Computed values

When tetragonal TaMo5 (P4/mmm, no. 123) is calculated with r²SCAN, the calculated energy gap is 0.00 eV.
We ran r2SCAN shifted to the HSE06 gap on RhS2 (Pnma) and found that its long-wavelength refractive index is 3.90, its electronic contribution to the dielectric constant is 15.2, its 589 nm refractive index is 4.57, its zero-frequency electronic birefringence Δn(0) is 0.404, its optical anisotropy Δn (589 nm) is 0.521 and its E_onset (direct absorption, α = 1/μm) is 1.44 eV.
When BiHgOS (C2) is calculated with r²SCAN, the E(VB) − E(VB−1) is 0.01 eV.
When monoclinic Ti4AsTe5 (C2/m, no. 12) is calculated with r²SCAN, the total magnetic moment per atom is 0.00 μB/atom.
We ran r²SCAN on monoclinic Ca3Au3Ga8 (C2/m, no. 12) and found that its occupation n_5d per Au atom is 9.6, its centroid of the occupied Au 5d PDOS (EF = 0) is -5.31 eV, its occupation n_4s per Ga atom is 1.2, its centroid of the occupied Ga 4s PDOS (EF = 0) is -6.46 eV, its occupation n_4p per Ga atom is 2.4 and its centroid of the occupied Ga 4p PDOS (EF = 0) is -3.43 eV.
We ran HSE on TaNi2Te3 (P21/m) and found that its calculated energy gap is 0.00 eV.
We ran r²SCAN on orthorhombic Ti3Ta3Pt2 (Pmm2, no. 25) and found that its average atomic basin volume of titanium from Bader analysis is 11.0 Å^3, its average atomic basin volume of tantalum from Bader analysis is 16.5 Å^3 and its average atomic basin volume of platinum from Bader analysis is 24.9 Å^3.
We ran r2SCAN + spin-orbit coupling on monoclinic K2LaYTe4 (P2/m, no. 10) and found that its energy separation of the spin-split valence bands is 0.00 meV, its valence-band spin-splitting strength αv is 0.00 eV Å, its conduction-band spin splitting is 0.00 meV and its linear spin-splitting coefficient of the conduction band is 0.00 eV Å.
When orthorhombic VFeCoRu (Pmmm, no. 47) is calculated with r²SCAN, the CIELAB lightness is 81, the CIELAB red-green coordinate a* is 1, the b* is 0.00 and the CIELAB chroma C* is 1.
When Cs3Fe2S4 (Pnma) is calculated with r2SCAN+rVV10, the distance to the convex hull is 0.0 meV atom⁻¹, the cohesive energy is 3.88 eV/atom and the density is 3.98 g/cm3.
When MgCo5Ga4 (P4/mmm) is calculated with r²SCAN, the cobalt 3d density of states at the Fermi energy per eV per cobalt atom is 0.41, the gallium 4s density of states at the Fermi energy per eV per gallium atom is 0.007 and the gallium 4p density of states at the Fermi energy per eV per gallium atom is 0.086.
When TaIr2Ge2 (Pnnm) is calculated with r²SCAN, the density of states at the Fermi energy including spin-orbit interaction is 0.41 per eV per atom.
We ran r²SCAN on monoclinic BaSr5Au3 (P2/m, no. 10) and found that its ⟨q_Bader⟩(Ba) is 1.04 e, its ⟨q_Bader⟩(Sr) is 1.13 e and its ⟨q_Bader⟩(Au) is -2.23 e.
When monoclinic Ag2AuZnGa (P21/m, no. 11) is calculated with r²SCAN, the ⟨q_Bader⟩(Ag) is -0.08 e, the ⟨q_Bader⟩(Au) is -0.60 e, the ⟨q_Bader⟩(Zn) is 0.39 e and the ⟨q_Bader⟩(Ga) is 0.37 e.
When cubic ZrVF6 (Fm-3m, no. 225) is calculated with HSE, the largest absolute integrated magnetization in any V atomic sphere is 2.27 μB.
When tetragonal CeCoGe3 (I4mm, no. 107) is calculated with r²SCAN, the reflectance at a wavelength of 450 nm is 50 %, the reflectance at a wavelength of 550 nm is 57 %, the reflectance at a wavelength of 633 nm is 54 % and the reflectance at a wavelength of 650 nm is 54 %.
When orthorhombic TiAu4Al (Cmmm, no. 65) is calculated with r²SCAN, the bare intraband plasma frequency ħω_p is 3.53 eV, the minimum unscreened plasma energy over polarizations is 3.06 eV, the lowest plasmon energy is 11.23 eV, the solar absorptance of an opaque sample is 47 %, the visible light transmittance of a 10 nm film is 22 % and the energy width ΔE of the hyperbolic window is 0.00 eV.
We ran r²SCAN on rhombohedral Sc3MgRh4 (R-3m, no. 166) and found that its bulk elastic modulus is 144 GPa.
When orthorhombic CrVO2Br2 (Pmm2, no. 25) is calculated with r2SCAN+U+rVV10, the occupation n_4p per Br atom is 5.3 and the centre of gravity of the occupied Br 4p states with respect to the top of the valence band is -2.77 eV.
When triclinic C15H19N (P-1, no. 2) is calculated with r2SCAN + spin-orbit coupling, the energy separation of the spin-split valence bands is 0.00 meV, the valence-band spin-splitting strength αv is 0.00 eV Å, the conduction-band spin splitting is 0.00 meV and the linear spin-splitting coefficient of the conduction band is 0.00 eV Å.
When hexagonal Ni7P4 (P-6m2, no. 187) is calculated with r²SCAN, the average atomic basin volume of nickel from Bader analysis is 10.1 Å^3 and the average atomic basin volume of phosphorus from Bader analysis is 13.5 Å^3.
When monoclinic Ti4Nb4Mo3 (C2/m, no. 12) is calculated with r²SCAN, the ⟨q_Bader⟩(Ti) is 0.90 e, the ⟨q_Bader⟩(Nb) is -0.17 e and the ⟨q_Bader⟩(Mo) is -0.98 e.
We ran r²SCAN on ScNi2Ge2 (P4/nmm) and found that its Vzz(Sc) is 1.49 ×10²¹ V/m², its electric field gradient asymmetry η at the scandium nucleus is 0.00, its unsigned quadrupole coupling constant (QCC) of Sc is 7.93 MHz and its position of the highest-frequency peak in the scandium NQR spectrum is 1.70 MHz.
We ran r²SCAN on monoclinic FeRhAs (P21/m, no. 11) and found that its bare plasma frequency ωpl is 1.60 eV, its vF,rms is 2.34 ×10⁵ m/s, its resistivity–mean free path product (ρλ) is 50.2 ×10⁻¹⁶ Ω m², its minimum unscreened plasma frequency is 1.45 eV, its largest principal plasma frequency is 1.70 eV and its product of resistivity and electron mean free path along the most favourable axis is 47.6 ×10⁻¹⁶ Ω m².